Task: estimate the TASK result for the oxygen interstitial (O_i) in the vicinity of the SiO₂–4H-SiC(112̄0) interface (0.0 Å into the amorphous SiO2 from interface 1, bonded to 3 Si at charge +2, bonded to 2 Si at charge -2) (remark: one site in one model; a metastable level in HSE06; includes a wider rearrangement of the stack; the defect moves or rebonds away from this site; its depth differs with its charge; the same calculation in HSE06 missed its lab check).
Answer: thermodynamic transition level ε(+2/+1) relative to the 4H-SiC valence band maximum 1.04 eV and thermodynamic transition level ε(+1/0) relative to the 4H-SiC valence band maximum 1.13 eV